Computed values

formula & space group & functional & remark & energy of formation [eV/atom] \\
\hline
SiIn & I-4m2 & MS2 & doubtful: it includes the strain energy of another functional's geometry & 0.50 \\